Simulation summary

Q: What does B3PW91 give for Pb2Mg4SSe5 (P3m1) (on the lattice of Pb2Cd4SSe5)?
A: The calculated band gap is 2.10 eV.